| crystal | symmetry | functional | remark | mixing energy relative to La$_2$Sn and Ca$_2$Sn in the P63/mmc structure [meV/atom] |
|---|---|---|---|---|
| CaLa$_3$Sn$_2$ | P$\bar{3}$m1 | GGA-PBE | doubtful: the cell and its end members may not have kept one structure | 20.87 |
| Ca$_3$LaSn$_2$ | P$\bar{3}$m1 | GGA-PBEsol | doubtful: it includes the strain energy of another functional's geometry | 29.46 |